TiTaAl4 in Imma, neutral Ti vacancy, 24 atoms per supercell by PBEsol -> avg. 1NN radial relaxation around the defect (+ outward, − inward) -0.019 Å, max. displacement of host atoms 0.059 Å
YSc2InN4 in C2/m by PBEsol (remark: doubtful) -> ε∞ (isotropic average) 9.768
GaAl3O6 in R3, neutral Al vacancy (site 1 of 3), 40-atom supercell, elemental reference states by MACE-MPA-0 (machine-learned potential) -> defect formation energy 11.93 eV
sodium aurate (NaAuO2) in C2/m, (100) facet, t_film = 8.9 Å by PBE -> mean NN distance 2.144 Å, slab thickness between the outermost nuclei 6.772 Å, shortest interatomic distance d_min 2.051 Å
(010) OsSbSe surface in P21/c, t_film = 12.6 Å by PBE0@PBE -> calculated minimum direct band gap 1.434 eV
SrBi3, (111) film, about 12 Å thick, with Sn for the outermost Bi by PBEsol (remark: doubtful) -> density of electronic states g(E) within roughly 0.2 eV on either side of the Fermi level 0.693 states/eV per atom
lanthanum yttrium oxide (LaYO3) in P-3m1 by PBEsol -> lattice parameter a 3.780 Å, lattice parameter c 11.84 Å
In3GaP3As in R3m, neutral P-on-Ga antisite defect, 32 atoms per supercell by LDA -> net spin magnetization integrated over the cell 0.000 Bohr magnetons, largest local spin magnetic moment μ_spin 0.000 Bohr magnetons
CuAu-ordered InGaP2 by AM05 -> mean atomic volume 23.1 Å^3/atom
Sn3Se4S2, sheet by PBEsol -> lattice parameter a 6.489 Å, length of lattice vector b 11.24 Å, mean NN distance 2.631 Å, geometric thickness (center to center of the outermost atoms) 3.202 Å, mean interatomic distance between selenium and its 3 nearest neighbouring atoms 2.700 Å
(010) TaWMo2 surface in Cmm2, t_film = 9.1 Å by LDA (remark: doubtful: it includes the strain energy of another functional's geometry) -> γ_surf 3.41 J m⁻²
Mg3Mn2O5 in C2/m by PBEsol (remark: not the ground state) -> lattice parameter a 10.08 Å, length of lattice vector b 3.035 Å, lattice parameter c 7.468 Å
CoCuAl2 in P4/mmm, substitutional Cd on the Al site, 1 out of 16 by r2SCAN (remark: doubtful: it includes the strain energy of another functional's geometry) -> ΔE_sub 1.08 eV
CrMoN2 in P3m1, neutral N vacancy (site 1 of 4), 32-atom supercell, elemental reference states by PET-OMAD-S (machine-learned potential) -> defect formation energy 1.66 eV
MgZnO2 in R-3m, (11-20) surface, 6.1 Å film by rigid-ion Morse (force field) -> γ_surf 1.96 J m⁻²
Ni6InSnBiSb in Pmm2 by PBE -> density of electronic states g(E) within roughly 0.4 eV on either side of the Fermi level 0.536 states/eV per atom